Compound  Symmetry  Case  Method  Remark  Result
CoAg2Cu3  P-3m1  -  PBEsol  -  near-Fermi-level density of states (DOS, window half-width ≈ 0.2 eV) 0.544 states/eV per atom; spin polarisation near the Fermi level -44.02 %; arithmetic mean of the Voigt and Reuss shear moduli 53.90 GPa; Hill Young's modulus E_H 144.7 GPa; single-crystal elastic constant C11 253.7 GPa; single-crystal elastic constant C12 120.6 GPa
ZrPt5Sb  P4/mmm  Hf incorporated on the Zr sublattice, 1 in 4  HSE06  -  near-Fermi-level density of states (DOS, window half-width ≈ 0.4 eV) 0.350 states/eV per atom
Y4AgSeS2  P2/m  neutral antisite Ag on the Se sublattice, 32-atom cell  r2SCAN  -  near-Fermi-level density of states (DOS, window half-width ≈ 0.4 eV) 0.514 states/eV per atom
CaMg4Pd2  P42/mnm  -  r2SCAN  -  cell parameter a 8.166 Å; unit-cell parameter c 4.412 Å
Mg4Ag5Zn  -  (110) film, about 9 Å thick, with Cd for the outermost Mg  HSE06  -  work function Φ 4.41 eV
SnPt7Al4  Cm  middle pair  r²SCAN+SOC  doubtful: it includes the strain energy of another functional's geometry  E_int of the pair (< 0 for attraction) 0.142 eV
Zn4Al  -  film, in (10-11) orientation,, about 10 Å thick ({733} on the underlying cubic axes), with Cd for the outermost Zn  HSE06  -  calculated energy gap 0.00 eV
rhombohedral Po  -  (11-20) facet, 11.9 Å film  SG4  -  work function Φ 4.32 eV
Ca2AuGe2  C2/m  Ta incorporated on the Ca sublattice (11-fold site), 1 in 12  LDA  -  near-Fermi-level density of states (DOS, window half-width ≈ 0.4 eV) 0.322 states/eV per atom
Pt3In2  P63/mmc  Ni substituting for Pt, 1 in 24  HSE06  doubtful: it includes the strain energy of another functional's geometry  substitution energy 0.84 eV
SrCa2As2  P-3m1  Bi incorporated on the Ca sublattice, 1 in 12  PBEsol  doubtful: the moment doesn't fit the electron count, so bands are partly filled on this k-mesh  calculated maximum bandgap in the neighbourhood of the Fermi energy 0.417 eV; calculated energy separation between the highest filled and lowest empty states 0.000 eV
MnPtSe4  C2/m  Cr incorporated on the Mn sublattice, 1 in 6  r²SCAN+rVV10  not the ground state  substitution energy -0.09 eV
U2RhC2  I4/mmm  -  PBEsol  -  near-Fermi-level density of states (DOS, window half-width ≈ 0.2 eV) 1.627 states/eV per atom; spin polarisation near the Fermi level 53.65 %; largest local magnetic moment (spin contribution) 0.613 μB
BaAg2SiSe2Te2  C2  (100) surface, 14.7 Å film  PBEsol  doubtful: the cells may differ in a second way, such as a distortion that only some of them made, so their differences needn't come from the stated change  ionization energy 4.80 eV
Ag2CuPS4  I-4  -  PBEsol  doubtful  ε_∞ (isotropic average) 8.917; mean long-wavelength refractive index 2.986
MgV4O10  Amm2  Cr incorporated on the vanadium sublattice (8-fold site), 12.5% Cr  HSE06  -  net spin magnetic moment per cell 5 μB; largest local magnetic moment (spin contribution) 0.955 μB
CrSnO2  R-3m  N incorporated on the O sublattice, 1 in 14  r2SCAN  -  cell parameter a 3.054 Å; unit-cell parameter c 19.49 Å; avg. dopant–NN distance (3 neighbors) 1.986 Å; volume change per atom -0.959 %
Ba2ZnAl7  P-4m2  K incorporated on the Ba sublattice, 1 in 8  r2SCAN  -  cell parameter a 4.515 Å; unit-cell parameter c 11.41 Å; avg. dopant–NN distance (16 neighbors) 3.544 Å; volume change per atom -0.463 %
CaPb2O5  P-1  -  PBEsol  doubtful  orientationally averaged effective hole mass (harmonic average) 1.919 m0
Mg2SiGeO6  P1  neutral Mg-site vacancy (6-fold site), 30-atom cell, from the pure elements  BLYP  doubtful: it includes the strain energy of another functional's geometry  ΔE_f 5.37 eV
Zr4NiPd3Bi4  Fmm2  -  rev-vdW-DF2  -  near-Fermi-level density of states (DOS, window half-width ≈ 0.4 eV) 0.765 states/eV per atom
CuIrRu8Ni6  C2/m  -  PET-OMat-S (machine-learned potential)  -  arithmetic mean of the Voigt and Reuss shear moduli 117.7 GPa; Hill Young's modulus E_H 303.8 GPa; frequency of the highest optical mode at Γ in the computed cell 246.4 cm-1; energy of mixing ΔE_mix (reference states: CuRu4Ni3 and IrRu4Ni3, both in space group P2/m) 3.564 meV atom⁻¹; ν (Hill average) 0.291; speed of sound (longitudinal, polycrystalline) 5.890 km s⁻¹
YTaN2  R-3m  -  PBEsol  -  cell volume per atom 11.9 Å³ per atom
La2PtAl  R3m  Sn substituting for Al, 1 in 8  rev-vdW-DF2  -  near-Fermi-level density of states (DOS, window half-width ≈ 0.4 eV) 0.743 states/eV per atom
TiS  P-6m2  Sc incorporated on the Ti sublattice, 1 in 18  r²SCAN+rVV10+SOC  doubtful: it includes the strain energy of another functional's geometry  substitution energy -0.33 eV
SrCa8Sb6  R-3  -  HSE06  -  cell parameter a 8.873 Å; unit-cell parameter c 23.07 Å
Rh2Co5RuNi4  Cm  -  HSE06  -  calculated energy gap 0.00 eV
LiSr2CuO4  P4/mmm  neutral Cu-site vacancy, 32-atom cell, from the pure elements  vdW-DF2  -  ΔE_f 3.73 eV
CuAg  Pmma  -  HSE06  -  calculated energy gap 0.00 eV
ZrNiCuAl  P-3m1  neutral antisite Zr on the Cu sublattice, 32-atom cell, from the pure elements  PET-OMat-S (machine-learned potential)  -  ΔE_f 2.46 eV
PtSe2Br2  -  neutral Br vacancy in a sheet, 20-atom cell  PBEsol  doubtful  ionization energy 5.87 eV
Ba2Mn3As2O2  I4/mmm  (100) facet, 3.9 Å film  r²SCAN+SOC  not the ground state  near-Fermi-level density of states (DOS, window half-width ≈ 0.2 eV) 0.333 states/eV per atom; largest local magnetic moment (spin contribution) 4.347 μB; magnitude of the largest atomic orbital magnetic moment 0.017 μB